Simulation summary

compound	case	method	restoring force on the zinc atom at t = 110.18 fs [eV/Å]	restoring force on the zinc atom at t = 146.18 fs [eV/Å]
bare wurtzite ZnO(10-10)	recoil ejection of Zn from the surface, kick along the outward normal to the Zn atom, which has 3 Zn-O bonds to the surface and lies 0.34 Å below the highest atom, 1.34 nm² cell at 0 K, one trajectory after a recoil of 9.847 eV	r2SCAN molecular dynamics	0.88	0.54